Cu2O(100) with 5.6 bridging OH per nm² (a model of copper's native oxide), carrying the product of O-H* + MoOF4 → O-MoOF3* + HF, reaction MoOF3* + H2 → MoHF3(OH)*, 1.43 nm² periodic slab model by r2SCAN+rVV10 (remark: the precursor's own reaction is doubtful) -> H-O distance of the bond formed in the reaction, in the product geometry 0.96 Å, Mo-H distance of the bond formed in the reaction, in the product geometry 1.72 Å
β-Si3N4(0001) with 6.0 OH and 6.0 NH per nm², carrying the product of O-H* + Mo(PhEt)2 → O-Mo(PhEt)(PhEt·H)*, reaction Mo(PhEt)(PhEt·H)* + H2 → MoH(PhEt)(PhEt·H)* + H* (with that H on an atom that held the fragment), 1.50 nm² periodic slab model by r2SCAN+rVV10 (remark: a product has no bond to the surface, and might desorb; other bonds change too; the reference surface relaxed to a lower form; the slab has a lower form; the surface rearranged as it relaxed) -> H-O distance of the bond formed in the reaction, in the product geometry 0.99 Å, Mo-H distance of the bond formed in the reaction, in the product geometry 1.73 Å
methylated a-SiO2 (SiOCH model) with 2.8 Si-CH3 and 1.4 OH per nm², reaction C10H23Si* + H2 → C10H24Si + H* at a full inhibitor layer of (dimethylamino)dimethyl(octyl)silane (bound by SiMe2(nOct)(NMe2) + H* → SiC10H23* + C2H7N; 0.7 per nm²), 1.45 nm² periodic slab model by r2SCAN+rVV10 (remark: one patch of a glass that a learned potential made; the slab may have a lower form) -> H-O distance of the bond formed in the reaction, in the product geometry 0.96 Å
Si(100)-(2×1), with one OH and one H on each dimer, and every OH on the same side of the row, reaction Si-H* + RuO4 → Si-(RuO4·H)*, 1.18 nm² cell by r2SCAN+rVV10 (remark: a structure isn't fully relaxed; its electronic state is in doubt; other bonds change too) -> H-O distance of the bond formed in the reaction, in the product geometry 0.97 Å, O-Si distance of the bond formed in the reaction, in the product geometry 1.64 Å
O-precovered Mo(110) (θ = 0.5 ML, threefold hollows, 2×1 structure), reaction C4H9S* → C4H8 + S* + H* at a full inhibitor layer of butanethiol (bound by BuSH → C4H9S* + ½ H2; 5.0 per nm²), 1.82 nm² periodic slab model by r2SCAN+rVV10 -> H-O distance of the bond formed in the reaction, in the product geometry 0.96 Å
hydroxylated monoclinic HfO2(-111), with 2.3 terminal OH and 2.3 bridging OH per nm², reaction BuSH → SBu* + H* (by S-H scission; BuSH = butanethiol), 1.31 nm² cell by r2SCAN+rVV10 -> H-O distance of the bond formed in the reaction, in the product geometry 1.06 Å, S-Hf distance of the bond formed in the reaction, in the product geometry 2.68 Å
hydroxylated rutile SnO2(110) with terminal and bridging OH at 4.7 and 4.7 per nm² respectively, reaction O-H* + MoOCl4 → O-MoCl4(OH)*, 1.29 nm² periodic slab model by r2SCAN+rVV10 (remark: other bonds change too; sensitive to the slab's thickness) -> H-O distance of the bond formed in the reaction, in the product geometry 0.97 Å, Mo-O distance of the bond formed in the reaction, in the product geometry 1.76 Å